perovskite SrTiO3 with 2 Ta substituting for Ti and 1 Sr vacancy per 4 formula units, lowest arrangement found, stress-free, space group C2, pseudocubic axes a ≤ b ≤ c, single domain at 0 K and fixed strain
functional: LDA
remark: the same calculation in r2SCAN+rVV10 missed its lab check; the cell is polar, so this may be a frozen ferroelectric's response; omits the quantum motion that keeps real SrTiO3 non-polar
differential permittivity along a averaged over fields from −1 to +1 MV/cm: 151
electric-field-induced polarisation in the a direction at 1 MV/cm: 13.30 μC cm⁻²
energy-storage density W at E = 1 MV/cm (E ∥ a): 5.51 J/cm³

a-SiO2 (4.1 OH/nm²), reaction [C2H3O2]* + Hf(OtBu)4 → OtBu* + [C2H3O2]Hf(OtBu)3 (Hf(OtBu)4 = tetrakis(tert-butoxo)hafnium) at a full inhibitor layer of acetic acid (bound by AcOH + OH* → C2H3O2* + H2O; 3.4 per nm²), 1.45 nm² cell
functional: rev-vdW-DF2//r2SCAN+rVV10
remark: not checked against measurements; one patch of a glass that a learned potential made; the slab has a lower form
ΔE_rxn (separated reactants → adsorbed products): -0.94 eV
reaction energy from the separated reactants to the separated products: -0.12 eV

GaN (gallium nitride), Mn substituting for Ga, charge -1, 5 unpaired electrons
functional: r2SCAN
Mn off-site displacement Δr: 0.01 angstrom

amorphous mixed oxide of indium, gallium and zinc in the atomic proportions 2:1:1, In atom (bonded to 5 O; 3.88 Å from the defect) at an O vacancy holding two H (charge +2; as one H on metal and a hydroxyl; the missing O was bonded to 1 In, 1 Ga and 2 Zn; nearest metals In at 1.8 Å, Zn at 2.0 Å, Zn at 2.2 Å, Ga at 2.4 Å and Zn at 3.6 Å)
functional: r2SCAN
remark: such values missed their lab check, which had only other elements; a learned potential made the glass
indium-115 quadrupolar coupling C_Q: -239 MHz
EFG asymmetry parameter η: 0.70

interstitial H near the interface of SiO2 on Si0.5Ge0.5(001) strained to Si, 8.4 Å into the Si0.5Ge0.5 from interface 1, bonded to 1 Ge + 1 Si at charge +1, bonded to 1 Si at charge -1
functional: r2SCAN
remark: one site in one model; shallow levels aren't counted
q(E_F = E_VBM), Si0.5Ge0.5: 1 e
stable defect charge state at E_F = E_C of Si0.5Ge0.5: -1 e

AlMo3 in Pm-3n, one Cl atom captured by the Al monovacancy
functional: PBEsol on rescaled r2SCAN geometries
remark: not checked against measurements
common logarithm of the vacancy content per matrix atom that puts half of the Cl in Cl–vacancy complexes at 100 °C: -78.1
common logarithm of the vacancy content per matrix atom that puts half of the Cl in Cl–vacancy complexes at 400 °C: -44.2
common logarithm of the vacancy content per matrix atom that puts half of the Cl in Cl–vacancy complexes at 800 °C: -28.5

hydrolytic cleavage of the titanium–oxygen bond of the TiO2 model compound Ti(OH)2F-OTi(OH)3 by H3O⁺ in aqueous acid, 3 further explicit waters, etchant at 1 mol/L, hydrolysis
functional: ωB97M-V/SMD//B3LYP-D4
remark: this method missed its lab check; the change with temperature is unreliable; the metal has fewer neighbors than in many solids, so may react far more easily than its film; the metal may hold too few waters; ωB97M-V's barriers on metals are below measured ones; forms with a further bridge, which can be much lower, were left out
effective activation Gibbs energy at 80 °C (maximum rise above the lowest preceding minimum, reactants included): 45.3 kJ mol⁻¹
per-bond log10 TST rate (rate in s⁻¹) for 1 M etchant at T = 80 °C: 6.2
effective activation Gibbs energy at 160 °C (maximum rise above the lowest preceding minimum, reactants included): 63.2 kJ mol⁻¹
per-bond log10 TST rate (rate in s⁻¹) for 1 M etchant at T = 160 °C: 5.3

InGaZnO4 in the amorphous phase, Zn atom (bonded to 5 O; to 4 O without the defect; 3.93 Å from the defect) at interstitial H (charge -1; as a hydroxyl; nearest metals Ga at 2.2 Å, Zn at 2.3 Å, Ga at 2.7 Å, Ga at 2.7 Å and In at 3.0 Å)
functional: HSE06 on r2SCAN geometries
remark: such values missed their lab check; a learned potential made the glass; metals trap two of the electrons, and in HSE06 such forms are almost never as stable as charge +1
electric quadrupole interaction constant C_Q(⁶⁷Zn): 27.7 MHz

dissociative attachment process e + SOI2 → O⁻ + SI2 in the gas phase
functional: ωB97M-V//ωB97X-D3(BJ)
remark: not checked against measurements
thermochemical onset at 0 K: 2.28 eV

bare NiAl(110), N atom (in C6H18N3Si; bonded to 2 C and Si, and to Al of the surface; one of 2 alike) of reacted SiH(NMe2)3 (split into C6H18N3Si (on Al and Ni) and H (on Ni)), coverage 1.08 per nm²
functional: RPBE ΔSCF on r2SCAN+rVV10 geometries
remark: its lab check passed, but had no case like this; other products may be lower; the hole is probably overscreened in this small cell
Fermi-referenced N 1s XPS binding energy calibrated to a single measured peak: 399.29 eV

fluorinated α-Al2O3(0001) with 15.3 F/nm², ligand transfer F* + CCl4 → Cl* + CFCl3, which hands Cl to a top Al atom (originally bonded to 3 O and 3 F), 1.37 nm² cell
functional: HSE06-D3(BJ)//r2SCAN+rVV10
remark: r2SCAN+rVV10 missed its lab check on barriers; a lower path may exist; a surface atom is also pulled from its site
activation barrier relative to the adsorbed state: 2.99 eV
transition state energy with respect to the separated reactants: 2.61 eV

HfCp2Cl2 adsorbed on bare TiN(100), coverage 0.86 per nm², intact
functional: vdW-DF2
remark: the same calculation in r2SCAN+rVV10 missed its lab check
adsorption energy (negative if bound): -0.91 eV

monoclinic (P21/c) HfO2 with La on 6.25% of the cation sites, compensating vacancies on 1.56% of the O sites and uncompensated vacancies on 1.56% of the O sites, stress-free, one quasi-random Hf30La2O62 cell
functional: r2SCAN+rVV10
remark: not checked against measurements
polycrystalline bulk modulus in the Hill approximation: 173 GPa
G_H: 95 GPa

splitting of SiClCH3* into co-products CH3* and SiCl* on the (111) face of copper
functional: r2SCAN+rVV10//rev-vdW-DF2
remark: the same calculation in rev-vdW-DF2 missed its lab check
reaction barrier measured from the adsorbed reactant: 1.22 eV

reaction Cu(Cp)* → Cu(cyclo[CCHCHCHCH])* + H* on Al-terminated θ-CuAl2(001)
functional: RPBE//rev-vdW-DF2
remark: this method puts whole depositions too far uphill
surface reaction energy ΔE, each adsorbate in its own cell: 0.50 eV

a-Ga-Zn-O (cation ratio Ga:Zn = 1:5), O atom (bonded to 4 Zn; 3.08 Å from the defect) at an O vacancy holding one H (charge +1; as H on metal; the missing O was bonded to 4 Zn; nearest metals Zn at 1.8 Å, Zn at 1.9 Å, Zn at 1.9 Å, Zn at 2.7 Å and Ga at 3.8 Å)
functional: r2SCAN
remark: not checked against measurements; a learned potential made the glass; without the cell's charged background, about 0.2 eV higher per unit of positive charge; with the core hole its sign may differ
O 1s binding energy shift without final-state effects, relative to the O average in the defect-free film: 0.03 eV
initial-state O 1s core-level binding energy shift relative to the same atom in the defect-free structure: 0.20 eV